Calculations on the band of the O-H stretch of weakly hydrogen-bonded OH bonded to Hf and Si (one mode per cell) at the reacting site after the step O-HfBr3* + H2S → O-HfBr2(SH)* + HBr (earlier: HfBr4 binds at O-H and loses Br as HBr) on α-cristobalite SiO2(101) with 4.9 single silanols per nm² (1.6 nm² cell) with DFT (PBEsol) (remark: the product may have lower forms) yield a ⟨d⟩ of the stretching bonds of 0.993 angstrom.